baddeleyite-type niobium(V) oxynitride in P2₁/c, no. 14 by r²SCAN with HSE06 band edges → p-type doping limit above the VBM 2.44 eV, n-type doping limit below the CBM -0.47 eV
orthorhombic zirconium tungstate phosphate by r²SCAN with HSE06 band edges → p-type doping limit above the VBM 1.70 eV, n-type doping limit below the CBM 1.00 eV
ZnInAsTe in R3m by r²SCAN+rVV10 with HSE06 band edges → p-type doping limit above the VBM 0.08 eV, n-type doping limit below the CBM -0.22 eV
Sr₂AlNbO₆ (strontium aluminum niobate) in Fm3̄m, no. 225 by r²SCAN with HSE06 band edges (remark: only lower bounds) → p-type doping limit above the VBM 1.05 eV, n-type doping limit below the CBM 0.11 eV